DFT results

ωB97M-V//ωB97X-D3(BJ) gives the protonolysis reaction W(NH2)Cl5(g) + NH3(g) → W(NH2)2Cl4(g) + HCl(g) (remark: this method missed its lab check on activation energies) a ΔH‡ (298 K, singlet path, vs. separated reactants) of 30.4 kJ mol⁻¹.

r²SCAN on HSE06 geometries predicts that interstitial Ni in alpha-Al2O3 in R-3c (charge -1, spin 1/2, about C1 symmetry, nucleus: O with 3 Al at 1.81 to 1.94 Å and 1 Ni at 1.98 Å, 1.98 Å from the atom with the most spin) (remark: this charge is never the stable one; in a test radical the isotropic part was over 25% off the all-electron value) has a ¹⁷O isotropic hyperfine coupling constant of -117 MHz and an electron–nuclear dipolar coupling constant T for ¹⁷O (A∥ = A_iso + 2T) of -10.8 MHz.